Simulation summary

With GGA-PBE, we obtain for In2AlGaP3As (Pmm2, no. 25) (at 3 GPa) (remark: without LO-TO splitting) a highest zone-center phonon of 405 cm⁻¹.